{"formula": "a-HfO2 with a surface OH coverage of 6.7 per nm²", "case": "reaction OH* + BuSH → SBu* + H2O (BuSH = butanethiol), cell footprint 1.19 nm², gas pressure set to 10 Pa", "xc": "transition-state theory on optB88-vdW//r2SCAN+rVV10", "remark": "not checked against measurements; one patch of a glass that a learned potential made", "E_a,des of the gaseous product at 250 °C (Arrhenius) [eV]": 0.82, "log10 of the desorption rate constant of the gaseous product in s⁻¹ at 250 °C": 8.6}